According to ωB97M-V//ωB97X-D3(BJ), the gas-phase dissociation AlMe2(nPr)⁺ → AlMe(nPr)⁺ + CH3 (remark: not checked against measurements) has a dissociation energy at 0 K of 1.12 eV.
At the r²SCAN-D4//ωB97X-D3(BJ) level, the gas-phase oxidative-addition pathway from Ru(CO)$_3$ + H$_2$O to RuH(OH)(CO)$_3$ (remark: the same calculation in ωB97M-V missed its lab check on transition metals' reaction enthalpies) shows a reaction enthalpy at 298 K of -125.3 kJ/mol.